Calculated properties

We ran r²SCAN+rVV10 on a C atom (in C12H33N4Zr; bonded to 2 H, N and C; C-N 1.49 Å, C-C 1.51 Å) of reacted Zr(NEtMe)4 (turned into C12H33N4Zr (with H from the slab, on O)) on β-Si3N4(0001) with 6.0 OH and 6.0 NH per nm² (coverage 0.67 per nm²) (remark: the surface is metastable, as it has a lower form; other products may be lower) and found that its shortest C–H bond length is 1.09 Å, its maximum bond distance r_max(C–H) is 1.10 Å and its vertical distance above the highest heavy atom of the adsorbate-free surface is 2.5 Å. When a C atom (bonded to 3 H and C; one of 3 alike) of intact adsorbed AlEt3 on TiN(111), with a full layer of NH in the places of the next N (coverage 1.08 per nm²) is calculated with r²SCAN+rVV10 (remark: an idealized termination), the shortest C–H bond length is 1.09 Å, the maximum bond distance r_max(C–H) is 1.10 Å, the bond distance R(C–C) is 1.54 Å and the vertical distance above the highest heavy atom of the adsorbate-free surface is 3.2 Å. We ran r²SCAN+rVV10 on a C atom (in C2H5O; bonded to 2 H, O and C) of reacted EtOH (split into C2H5O (on Si) and H (on C)) on bare 4H-SiC(11-20) (adsorbed at an areal density of 0.93/nm²) (remark: other products may be lower) and found that its shortest C–H bond length is 1.09 Å, its maximum bond distance r_max(C–H) is 1.10 Å, its bond distance R(C–O) is 1.42 Å, its bond distance R(C–C) is 1.51 Å and its vertical distance above the highest heavy atom of the adsorbate-free surface is 2.3 Å.